1. glassy InGaZnO4, O atom (bonded to 2 In, 1 Ga and 1 Zn; 2.90 Å from the defect) at an O vacancy (charge 0; the missing O was bonded to 3 In and 1 Ga; nearest metals In at 1.5 Å, In at 2.1 Å, Ga at 2.5 Å, In at 2.8 Å and Ga at 3.5 Å): LAK on r²SCAN geometries (remark: such values missed their lab check; a learned potential made the glass) quadrupole coupling C_Q of ¹⁷O -3.58 MHz